Calculated properties

crystal  symmetry  case  method  remark  ΔE per interstitial on starting from the DFT-chosen site rather than the original one [eV]
cubic IrAl  Pm-3m, No. 221  nitrogen atoms inserted at random interstitial positions, 2.8 for every 100 lattice sites, starting position chosen with an ML potential  LDA on PBEsol geometries  the interstitials may not be on their most stable site; many interstitials left their starting site  -0.03